[r2SCAN+rVV10] trigonal PbClI in No. 156: calculated E_g (direct) = 2.990 eV
[hybrid DFT (HSE06)] tetragonal Ir3Co2 in No. 139: magnetization M = 0.97 μB/atom
[SCAN] Al2CS in P-4m2: calculated band gap = 0.78 eV
[DFT (PBEsol)] rhombohedral Ga5PAsSb3 in No. 160: formation energy per atom = -0.16 eV per atom
[hybrid DFT (HSE06)] tetragonal LaPtGaN in No. 129: bulk modulus K = 136 GPa
[r2SCAN+D4] triclinic Ca2As3PN8 in No. 1: mean high-frequency relative permittivity = 4.567, isotropically averaged refractive index n(λ → ∞) = 2.137
[r2SCAN+SOC] trigonal Zr4In2CO in No. 164: calculated band gap = 0.00 eV
[DFT (PBEsol)] rhombohedral InAlS3 in No. 161: cell volume per atom = 19.2 Å^3/atom
[DFT (PBEsol)] tetragonal CdZn3Se4 in No. 115, -1.5% equibiaxial strain in (110) (remark: without LO-TO splitting): maximum zone-center phonon frequency (no LO-TO splitting) = 230 cm^-1
[MACE-MPA-0 (machine-learned potential)] orthorhombic Zr2TaSn in No. 63 (remark: without LO-TO splitting): maximum zone-center phonon frequency (no LO-TO splitting) = 198 cm^-1
[PET-OMAD-S (machine-learned potential)] tetragonal TiMo2Ru3 in No. 123: Hill-averaged shear modulus G_H = 98.73 GPa, Hill-averaged Young's modulus = 263.1 GPa, elastic constant C11 = 440.0 GPa, elastic constant C12 = 122.4 GPa, elastic constant C13 = 218.4 GPa, elastic constant C33 = 358.8 GPa
[hybrid DFT (HSE06)] rhombohedral NaBiSe2 in No. 166: calculated E_g (direct) = 1.845 eV
[DFT (r2SCAN)] tetragonal Pb2Fe2OS2F2 in No. 139, pressurized to 4 GPa: lowest zone-center optical phonon frequency (negative if imaginary) = 51.10 cm^-1
[PET-OMAD-S (machine-learned potential)] cubic CuIn2 in No. 225: Hill-averaged shear modulus G_H = 26.35 GPa, Hill-averaged Young's modulus = 69.84 GPa, elastic constant C11 = 103.9 GPa, elastic constant C12 = 48.03 GPa, elastic constant C44 = 25.32 GPa, maximum zone-centre phonon frequency ω_max of the modelled cell = 176.4 cm^-1
[DFT (PBEsol)] cubic K2ScO6Cl in No. 225: bulk modulus K = 134 GPa
[sX-LDA] pyrite PtN2, uniaxial strain ε = +0.75% along [001]: calculated band gap = 1.69 eV
[DFT (r2SCAN)] half-Heusler ZrPdSn, -1% equibiaxial strain in (111): energy relative to the unstrained structure = 3.315 meV per atom, average in-plane stress (tensile positive) = -2.506 GPa
[DFT-LDA] orthorhombic Rh5Sn in No. 65: N(E) within ~0.2 eV of E_F = 1.185 states/eV per atom
[HISS] Zr3Mg in Pmmm, on the lattice of Zr3Zn: N(E) within ~0.2 eV of E_F = 0.776 states/eV per atom
[HSE12s] orthorhombic W2PtPd3 in No. 25, lattice parameters set to Nb2PtPd3 values: calculated band gap = 0.00 eV
[HISS+SOC] tetragonal HfSiO4 in No. 125: calculated band gap = 6.66 eV; vs experiment: HfSiO4 (amorphous): band gap 6.0 eV
[DFT (r2SCAN)] orthorhombic Ca2Mn4N2AsP in No. 38 (remark: not the ground state; doubtful): cell volume per atom = 14.2 Å^3/atom
[DFT (r2SCAN)] PbCdSn2Te2Se2 in Pmmm: average nearest-neighbor distance around Te (CN = 6) = 3.085 Å
[DFT (PBEsol)] Rb2AgBi in Cmcm: calculated E_g (direct) = 0.843 eV
[EV93] rhombohedral Ba3MgO4 in No. 167: conduction-band effective mass = 0.60 m0
[DFT-LDA] RhPd3Zn4 in P4/mmm: cell volume per atom = 13.2 Å^3/atom
[DFT (PBEsol)] trigonal In5AlP6 in No. 156: elastic constant C13 = 38.10 GPa, elastic constant C33 = 138.4 GPa, elastic constant C44 = 27.56 GPa, Poisson's ratio (Voigt–Reuss–Hill average) = 0.293, empirical-model Hv = 5.037 GPa, polycrystalline longitudinal sound velocity = 5.065 km s⁻¹
[HISS] Ce2TiAlO6 in R-3: magnetization M = 0.30 μB/atom
[DFT (PBEsol)] monoclinic PtNi5 in No. 10: calculated band gap = 0.00 eV
[r2SCAN+D4] Mg4N2ClI in R-3m (remark: doubtful: it includes the strain energy of another functional's geometry): formation energy per atom = -1.17 eV per atom
[HSE12s+SOC] orthorhombic W3MoC4 in No. 38: N(E) within ~0.2 eV of E_F = 0.118 states/eV per atom
[hybrid DFT (HSE06)] tetragonal Pb2FeNbO6 in No. 123: formation energy per atom = -1.81 eV per atom